Computed values

Calculations on SiF2I(ads) → SiFI(ads) + F(ads) on Si-terminated Mo3Si(110) with harmonic transition-state theory on optB88-vdW//rev-vdW-DF2 (remark: the same calculation in rev-vdW-DF2 missed its lab check on barriers) yield a log10 of the forward rate constant in s⁻¹ at 200 °C of 3.8, a log10 of the forward rate constant in s⁻¹ at 300 °C of 5.4, a log10 of the forward rate constant in s⁻¹ at 400 °C of 6.5 and a 300 °C reverse rate constant per site at unit coverages, log10(k/s⁻¹) of 9.1.

Calculations on the dissociation of adsorbed CH3CH2CH into adsorbed CH3CH2C and H on Ru(10-11) with optB88-vdW//rev-vdW-DF2 (remark: the same calculation in rev-vdW-DF2 missed its lab check) yield an Ea from the adsorbed reactant of 0.22 eV.

With TASK, we obtain for MgPd5P [#123] (remark: not checked against measurements) a Fermi surface area (both spin channels included) of 16.9 Å⁻², a ⟨vF⟩ of 7.19 ×10⁵ m/s and a density of states at the Fermi level of 0.236 states/(eV atom).

Calculations on the reaction [C5H7O2]* + Mo(NMe2)4 → NMe2* + [C5H7O2]Mo(NMe2)3* (Mo(NMe2)4 = tetrakis(dimethylamido)molybdenum) at a full inhibitor layer of acetylacetone (enol) (bound by Hacac → C5H7O2* + ½ H2; 2.7 per nm²), less one molecule per cell, on clean (110) facet of W (surface cell area 1.48 nm²) with optB88-vdW//r²SCAN+rVV10 (remark: not checked against measurements; from a constrained structure, not a true saddle) yield an ETS relative to the separated reactants of 1.48 eV.

Calculations on cobalt disilicide(375) (CaF₂ structure, non-reconstructed, cut off-axis from (111), complete Si–Co–Si sandwich atop each terrace, step-edge termination with the next-to-lowest PBEsol energy midway between the Si-rich and Co-rich limits, fewest neighbors on Si (5), no excess of either element) with RPBE on rescaled PBEsol geometries (remark: not checked against measurements) yield an electron work function of 4.8 eV.

With HSE06 on r²SCAN+rVV10 geometries, we obtain for V_O point defect at the 180° DW on (100) in o-Hf0.5Zr0.5O2 (Pca2_1) (with the tetragonal pattern reversed and the polar layers in register, cations ordered in planes that alternate along c, charge +1, defect at (0.25, 0.75, 0.25) of the non-polar parent's cell, 3-fold O site, one defect per 51 Å² of wall) (remark: not checked against measurements; uncorrected for its images' field, which can attract the wall) a magnitude of the defect energy difference between the two domains of 0.006 eV.

With ωB97M-V//ωB97X-D3(BJ), we obtain for the gas-phase dissociation MoCl5(AsH3)⁺ (in loosely held pieces) → MoCl5 + AsH3⁺ (remark: not checked against measurements) an energy of dissociation at 0 K of 2.20 eV.

With HSE06 on r²SCAN geometries, we obtain for an In atom (neighbours O at 2.05, 2.10, 2.17, 2.19 and 2.21 Å; nearest metal Ga at 2.97 Å; 2.49 Å from the defect) at an O vacancy (charge +1; the missing O was bonded to 3 In and 1 Zn; nearest metals In at 1.8 Å, Zn at 1.9 Å, In at 2.5 Å, In at 2.6 Å and Ga at 3.5 Å) in InGaZnO4 (amorphous) (remark: a learned potential made the glass; this form is never the stable one in HSE06) a s-projected atomic spin population (PAW sphere) of -0.001 electrons, a p-electron spin moment of the atom within its PAW sphere of 0.000 electrons and a local d spin magnetization in the PAW sphere of 0.001 electrons.

Calculations on the reaction Hf* + F* + HNMe2(g) → Hf(NMe2)* + HF(g) at a top Hf atom (originally bonded to 6 F) on amorphous-phase HfF4 (1.39 nm² supercell) with r²SCAN+rVV10 (remark: not checked against measurements; one site of one small amorphous model) yield an energy of reaction for ligand uptake of 0.78 eV.

Calculations on the reaction Si-O + HCl → Si-Cl + H-O of one molecule with one Si-O bond in amorphous Si42C10O64 cell representing H-free SiOC with 9 at.% C (in the TS for cleavage of one 1.7 Å bond selected for a low saddle-point energy, between the attacked Si (bonded to 3 O, 1 C) and the leaving O (bonded to 2 Si, bond angle 125°)) with r²SCAN+rVV10 (remark: the glass is a bond-switching model) yield a partial charge of the attacked silicon from Bader analysis of 3.00 e, a partial charge (Bader) on the leaving O of -1.55 e, a q_Bader(Cl of the molecule) of -0.64 e and a q_Bader(transferred H) of 0.62 e.

Calculations on gaseous SbH2(SiH3)⁻ (doublet, anion of: dihydrido(silyl)antimony) with ωB97X-D3(BJ) (remark: the ion is at best metastable) yield a center-to-ligand Sb-H separation of 1.709 Å, a r(Sb-Si) of 2.932 Å, a θ(H–Sb–H) of 92 degrees and an angle H-Sb-Si of 92 degrees.

With r²SCAN+rVV10, we obtain for the reaction Si-O + NH3 → Si-NH2 + H-O of one molecule with one Si-O bond in amorphous phase of Si2N2O (lowest value found among bonds of this type) (remark: this method missed its lab check on reaction energies; a learned potential made the glass; the attacked bond doesn't fully break) a reaction energy relative to the gas-phase molecule and the pristine glass (negative = exothermic) of -0.35 eV.

Calculations on a free pair of neutral niobium and tellurium atoms (lowest state identified, atoms colliding head-on, vs. initial relative kinetic energy) with scalar-relativistic CCSD(T) (remark: not checked against measurements) yield a closest-approach distance at 1000 eV of 0.706 Å and a closest-approach distance at 3000 eV of 0.504 Å.

With transition-state theory on r²SCAN-D4//PBE0-D3(BJ), we obtain for the gas-phase reaction ZnCl(OMe) → ZnHCl + HCHO (remark: not checked against measurements) a base-10 logarithm of the high-pressure limiting rate constant (in s⁻¹) at 200 °C of -3.3, a base-10 logarithm of the high-pressure limiting rate constant (in s⁻¹) at 300 °C of -0.4 and a base-10 logarithm of the high-pressure limiting rate constant (in s⁻¹) at 400 °C of 1.6.

With DFT (r2SCAN), we obtain for Rh self-interstitial migration along the CsCl-type RhAl Σ3[1-10](111) STGB (remark: not checked against measurements; the defect's lowest form includes an antisite, and might come apart) a segregation energy relative to the same defect in bulk RhAl (negative = favourable) of -5.59 eV.

Calculations on the gas-phase Br-loss channel [SbBr2]⁺ → [SbBr]⁺ + Br with ωB97M-V//ωB97X-D3(BJ) (remark: not checked against measurements) yield an energy of dissociation at 0 K of 2.66 eV.